Calculated properties

Compound  Case  Functional  Remark  Result
Gd-substituted wurtzite Al0.83Sc0.17N (16.7% cation-site substitution)  single-domain, fully relaxed Al32Sc8Gd8N48 supercell, one special quasi-random structure  r²SCAN  not checked against measurements  piezoelectric constant e33 2.00 C/m²; piezoelectric constant e31 -0.65 C/m²; piezoelectric constant e15 -0.34 C/m²; piezoelectric constant e31,f of a clamped film -1.69 C/m²
Pca2_1 Hf0.5Zr0.5O2:(Gd,Ce) with 6.25% Gd and 3.12% Ce on the cation sublattice and 1.56% charge-compensating V_O on the O sublattice  fully relaxed (zero stress), one Zr15Hf14Gd2CeO63 SQS realization, single ferroelectric domain, Voigt axes 1 ∥ long lattice vector and 3 ∥ P counted from fluorite  PBEsol  not checked against measurements  piezoelectric constant e33 -1.31 C/m²; piezoelectric constant e31 -1.11 C/m²; piezoelectric constant e32 -1.50 C/m²; piezoelectric constant e15 -0.12 C/m²; piezoelectric constant e24 0.71 C/m²
polar orthorhombic (Pca21) Hf0.5Zr0.5O2 with Cr on 18.8% of the cation sites and compensating vacancies on 4.69% of the O sites  stress-free, one quasi-random Hf13Zr13Cr6O61 cell, single domain, axis 1 the long one and 3 along the polarization as counted from fluorite  PBEsol  not checked against measurements  piezoelectric constant e33 -1.68 C/m²; piezoelectric constant e31 -0.76 C/m²; piezoelectric constant e32 -0.89 C/m²; piezoelectric constant e15 -0.18 C/m²; piezoelectric constant e24 0.48 C/m²
wurtzite AlN with Mg on 16.7% of the cation sites and Zr on 16.7% of the cation sites  (0001) film at -1% biaxial strain, one quasi-random Al32Mg8Zr8N48 cell, single domain  PBEsol  not checked against measurements  piezoelectric constant e33 2.17 C/m²; piezoelectric constant e31 -0.74 C/m²; piezoelectric constant e15 -0.40 C/m²; piezoelectric constant e31,f of a clamped film -1.85 C/m²
Sc-substituted wurtzite AlN (8.33% cation-site substitution)  (0001) monodomain film, in-plane biaxial strain +2%, a single quasi-random Al44Sc4N48 configuration  r²SCAN  not checked against measurements  piezoelectric constant e33 2.16 C/m²; piezoelectric constant e31 -0.51 C/m²; piezoelectric constant e15 -0.15 C/m²; piezoelectric constant e31,f of a clamped film -1.39 C/m²
polar orthorhombic (Pca21) HfO2 with Mg on 3.12% of the cation sites and compensating vacancies on 1.56% of the O sites  (001) film at 0% biaxial strain, one quasi-random Hf31MgO63 cell, single domain, axis 1 the long one and 3 along the polarization as counted from fluorite  r²SCAN  not checked against measurements  piezoelectric constant e33 -1.15 C/m²; piezoelectric constant e31 -1.71 C/m²; piezoelectric constant e32 -1.42 C/m²; piezoelectric constant e15 -0.29 C/m²; piezoelectric constant e24 0.59 C/m²
ZrO2:(Al,F) in the polar Pca2₁ phase, 6.25% cation-site Al and 3.12% anion-site F  fully relaxed (zero stress), one Zr30Al2O62F2 SQS realization, single ferroelectric domain, Voigt axes 1 ∥ long lattice vector and 3 ∥ P counted from fluorite  LDA  not checked against measurements  piezoelectric constant e33 -1.99 C/m²; piezoelectric constant e31 -1.71 C/m²; piezoelectric constant e32 -1.77 C/m²; piezoelectric constant e15 -0.66 C/m²; piezoelectric constant e24 0.64 C/m²
Pca2_1 Hf0.5Zr0.5O2:(Al,Sc) with 3.12% Al and 3.12% Sc on the cation sublattice and 1.56% charge-compensating V_O on the O sublattice  fully relaxed (zero stress), one Hf15Zr15AlScO63 SQS realization, single ferroelectric domain, Voigt axes 1 ∥ long lattice vector and 3 ∥ P counted from fluorite  LDA  not checked against measurements  piezoelectric constant e33 -1.56 C/m²; piezoelectric constant e31 -1.25 C/m²; piezoelectric constant e32 -1.52 C/m²; piezoelectric constant e15 -0.13 C/m²; piezoelectric constant e24 0.79 C/m²
(Mg, Zr)-codoped w-AlN with Mg on 8.33% and Zr on 8.33% of cation sites  (0001) monodomain film, in-plane biaxial strain -2%, a single quasi-random Al40Mg4Zr4N48 configuration  PBEsol  not checked against measurements  piezoelectric constant e33 1.56 C/m²; piezoelectric constant e31 -0.80 C/m²; piezoelectric constant e15 -0.50 C/m²; piezoelectric constant e31,f of a clamped film -1.35 C/m²
polar orthorhombic (Pca21) Hf0.5Zr0.5O2 with Ca on 3.12% of the cation sites and compensating vacancies on 1.56% of the O sites  (111) film at +3% biaxial strain, one quasi-random Zr16Hf15CaO63 cell, single domain, axis 1 the long one and 3 along the polarization as counted from fluorite  PBEsol  not checked against measurements  piezoelectric constant e33 -1.22 C/m²; piezoelectric constant e31 -2.49 C/m²; piezoelectric constant e32 -1.95 C/m²; piezoelectric constant e15 -0.38 C/m²; piezoelectric constant e24 0.90 C/m²
Pca21-phase Hf0.5Zr0.5O2 with W on 12.5% and vacancies on 6.25% of the cation sites, the vacancies compensating the dopant charge  fully relaxed (zero stress), one Zr14Hf12W4O64 SQS realization, single ferroelectric domain, Voigt axes 1 ∥ long lattice vector and 3 ∥ P counted from fluorite  LDA  not checked against measurements; functionals disagree widely  piezoelectric constant e33 -2.41 C/m²
Hf0.5Zr0.5O2 in the polar orthorhombic Pca2_1 structure with La replacing 6.25% of the cations and O vacancies on 1.56% (compensating) and 1.56% (uncompensated) of the O sites  fully relaxed (zero stress), one Hf15Zr15La2O62 SQS realization, single ferroelectric domain, Voigt axes 1 ∥ long lattice vector and 3 ∥ P counted from fluorite  HSE06  not checked against measurements  piezoelectric constant e33 -1.44 C/m²; piezoelectric constant e31 -1.90 C/m²; piezoelectric constant e32 -1.68 C/m²; piezoelectric constant e15 -0.37 C/m²; piezoelectric constant e24 0.50 C/m²
polar orthorhombic (Pca21) Hf0.5Zr0.5O2 with Ti on 6.25% of the cation sites  (111) film at -1% biaxial strain, one quasi-random Hf15Zr15Ti2O64 cell, single domain, axis 1 the long one and 3 along the polarization as counted from fluorite  LDA  not checked against measurements  piezoelectric constant e33 -1.85 C/m²; piezoelectric constant e31 -1.30 C/m²; piezoelectric constant e32 -1.69 C/m²; piezoelectric constant e15 -0.21 C/m²; piezoelectric constant e24 0.81 C/m²
La-substituted wurtzite AlN (16.7% cation-site substitution)  (0001) monodomain film, in-plane biaxial strain -3%, a single quasi-random Al40La8N48 configuration  r²SCAN  not checked against measurements  piezoelectric constant e33 0.69 C/m²; piezoelectric constant e31 -0.74 C/m²; piezoelectric constant e15 -0.75 C/m²; piezoelectric constant e31,f of a clamped film -0.96 C/m²
Y-substituted wurtzite AlN (8.33% cation-site substitution)  (0001) monodomain film, in-plane biaxial strain -3%, a single quasi-random Al44Y4N48 configuration  r²SCAN  not checked against measurements  piezoelectric constant e33 1.09 C/m²; piezoelectric constant e31 -0.78 C/m²; piezoelectric constant e15 -0.58 C/m²; piezoelectric constant e31,f of a clamped film -1.12 C/m²
polar orthorhombic (Pca21) HfO2 with Sc on 3.12% of the cation sites and F on 1.56% of the anion sites  stress-free, one quasi-random Hf31ScO63F cell, single domain, axis 1 the long one and 3 along the polarization as counted from fluorite  HSE06  not checked against measurements  piezoelectric constant e33 -1.25 C/m²; piezoelectric constant e31 -1.83 C/m²; piezoelectric constant e32 -1.39 C/m²; piezoelectric constant e15 -0.31 C/m²; piezoelectric constant e24 0.51 C/m²